Simulation summary

rhombohedral Al$_2$Ti$_4$HfC$_3$ [R$\bar{3}$m, #166], neutral antisite Al on the C sublattice (next to 6 Ti), 40-atom supercell, referenced to the pure elements by r2SCAN+SOC (remark: doubtful: it includes the strain energy of another functional's geometry) -> formation energy E$_f$ 5.91 eV
tetragonal Cu$_2$AgY$_5$ [I4/mcm, #140], neutral C at an interstitial site, 32-atom supercell, referenced to the pure elements by GGA-PBEsol -> formation energy E$_f$ -0.03 eV
cubic AlCoSi [F$\bar{4}$3m, #216], neutral vacant Si site, 24-atom supercell, referenced to the pure elements by rev-vdW-DF2 (remark: doubtful: it includes the strain energy of another functional's geometry) -> formation energy E$_f$ 2.97 eV
NbIrCo4 [F-43m], neutral N interstitial, 24-atom cell, from the pure elements by r²SCAN -> formation energy E$_f$ 1.40 eV
tetragonal Ru$_6$TaTi [P4/mmm, #123], neutral antisite Ta on the Ru sublattice (next to 8 Ru and 4 Ti), 32-atom supercell, referenced to the pure elements by r²SCAN -> formation energy E$_f$ -0.85 eV
hexagonal Rh$_6$LaSi$_3$Sb [P$\bar{6}$m2, #187], neutral vacant Rh site (4-fold site), 33-atom supercell, referenced to the pure elements by TPSS (remark: doubtful: it includes the strain energy of another functional's geometry) -> formation energy E$_f$ 1.32 eV
cubic W$_3$Ge [Pm$\bar{3}$n, #223], neutral vacant W site, supercell of 32 atoms, under tungsten-rich conditions by r²SCAN -> formation energy E$_f$ 1.04 eV
In2S5 [Cc], neutral S interstitial, 28-atom cell, In-rich by r2SCAN+D3(BJ) (remark: doubtful: it includes the strain energy of another functional's geometry) -> formation energy E$_f$ 2.03 eV
rhombohedral ordered Ga$_{0.5}$Al$_{0.5}$Bi [R3m, #160], neutral vacant Ga site, 28-atom supercell, referenced to the pure elements by r2SCAN+SOC (remark: doubtful: it includes the strain energy of another functional's geometry) -> formation energy E$_f$ 0.87 eV
monoclinic GaLa$_4$Sb [C2/c, #15], neutral vacant Ga site, 24-atom supercell, referenced to the pure elements by r²SCAN -> formation energy E$_f$ 2.29 eV
rhombohedral As2 Cs4 Zn1 [R-3m], V_Cs⁰ center (4-fold site), 28-atom simulation cell, with respect to the elemental phases by r²SCAN -> formation energy E$_f$ 1.81 eV
RuRh2Pt6 [C2/m], neutral Pt vacancy (next to 6 Pt, 5 Rh and 1 Ru), 36-atom cell, from the pure elements by GGA-PBEsol -> formation energy E$_f$ 1.39 eV
monoclinic Sc$_4$AsSb$_2$Bi [P2/m, #10], neutral vacant Sb site (site 2 of 2), 32-atom supercell, referenced to the pure elements by GGA-PBEsol -> formation energy E$_f$ 2.88 eV
Rh2CuGe [Fm-3m], neutral Cu-on-Ge antisite, 32-atom cell, from the pure elements by OFR2 (remark: doubtful: it includes the strain energy of another functional's geometry) -> formation energy E$_f$ 1.52 eV
tetragonal SnIn$_2$Mg$_9$ [P4/mmm, #123], neutral vacant In site, 24-atom supercell, referenced to the pure elements by MACE-MPA-0 (machine-learned potential) -> formation energy E$_f$ 1.16 eV
Pb8S3SeTe4 [R-3m], neutral Li interstitial, 32-atom cell, from the pure elements by HSE (remark: doubtful: it includes the strain energy of another functional's geometry) -> formation energy E$_f$ -0.30 eV
tetragonal GaCu$_3$Pd$_4$ [I4/mmm, #139], neutral C at an interstitial site, 32-atom supercell, referenced to the pure elements by GGA-PBEsol -> formation energy E$_f$ 3.09 eV
orthorhombic AlTi$_3$C [Cmcm, #63], neutral vacant Ti site (15-fold site), 30-atom supercell, referenced to the pure elements by GGA-PBEsol -> formation energy E$_f$ 4.51 eV
orthorhombic PdPtTi$_2$ [Cmmm, #65], neutral vacant Ti site, 32-atom supercell, referenced to the pure elements by MACE-MPA-0 (machine-learned potential) -> formation energy E$_f$ 1.76 eV
PdSeO3, neutral Pd vacancy in a sheet, 40-atom cell, from the pure elements by r²SCAN -> formation energy E$_f$ 2.48 eV
orthorhombic Ti$_3$NbO$_8$ [Pmm2, #25], neutral vacant Ti site (site 2 of 3), 24-atom supercell, referenced to the pure elements by OFR2 (remark: doubtful: it includes the strain energy of another functional's geometry) -> formation energy E$_f$ 11.05 eV
monoclinic H$_2$MnAsO$_5$ [C2/c, #15], neutral antisite As on the Mn sublattice, 36-atom supercell, referenced to the pure elements by GGA-PBEsol (remark: not the ground state) -> formation energy E$_f$ 2.36 eV
triclinic ordered ZnS$_{0.25}$Te$_{0.75}$ [P1, #1], neutral vacant S site, 32-atom supercell, referenced to the pure elements by r2SCAN+D3(BJ) -> formation energy E$_f$ 3.87 eV
NaInP [C2/m], neutral P vacancy, 36-atom cell, from the pure elements by GGA-PBEsol (remark: doubtful) -> formation energy E$_f$ 1.33 eV